First-principles data

formula, system, theory, remark, "log₁₀ of the net reaction rate per surface site (s⁻¹) at 250 °C, side reactions ignored", "log₁₀ of the net reaction rate per surface site (s⁻¹) at 400 °C, side reactions ignored", "log₁₀ of the net reaction rate per surface site (s⁻¹) at 550 °C, side reactions ignored"
non-crystalline SiO2 with 4.1 surface OH groups per square nanometer, "reaction O-H* + WF6 → O-WF5* + HF at a full inhibitor layer of acetic acid (bound by AcOH + OH* → C2H3O2* + H2O; 3.4 per nm²), 10 Pa gas pressure, 1.45 nm² cell", transition-state theory on r2SCAN+rVV10, not checked against measurements; one patch of a glass that a learned potential made; the slab has a lower form; with estimated vibrations, -14.9, -11.8, -9.8